Calculations on Sr3Ca3CoCu2Al3 (Cm) with WC yield an electronic DOS in a window of about ±0.4 eV centered on the Fermi energy of 0.861 states/eV per atom.
Calculations on PbGeSiN₄ (Imma) with GGA-PBEsol yield an E_form of 0.2 eV per atom.
Calculations on ordered ZnS₀.₅Te₀.₅ (P4̄m2) (+1.6% strain along [001], no Poisson relaxation) with r²SCAN yield a calculated band gap of 1.4 eV. Experimentally, unstrained ZnS0.5Te0.5 (alloy) has a band gap of 2.36 eV.
Calculations on GaO (Immm) with AFQMC yield a cohesive energy of 4.581 eV per atom.